Formula & Symmetry & Case & Method & E$_{f}$ [eV per atom] \\
\hline
La2MgZrSe6 & Pnnm & no spin & r²SCAN & -1.89 \\
SrRh2Se4 & Pmmn & - & r²SCAN & -0.98 \\
AsTeO$_{4}$Br & P4/n & - & r2SCAN+rVV10 & -1.00 \\
UCdO$_{4}$ & Cmmm & without spin polarization & r²SCAN & -2.66 \\
Si$_{3}$B$_{22}$C$_{4}$ & P1 & - & r²SCAN & -0.05 \\
TaSbAs & C2/m & - & r²SCAN & -0.32 \\
NiSr$_{4}$O$_{5}$ & Cmcm & - & r2SCAN+U & -2.63 \\
MgInSiN3 & C2221 & - & r²SCAN & -0.85 \\
V$_{2}$Bi$_{2}$O$_{7}$ & Cc & - & r2SCAN+U & -1.97 \\
Ga$_{2}$V$_{5}$P & I4/mcm & - & r²SCAN & -0.46 \\
CuScTcS4 & Imm2 & - & r²SCAN & -1.10 \\
YInW2N6 & Pbca & - & r²SCAN & -0.73 \\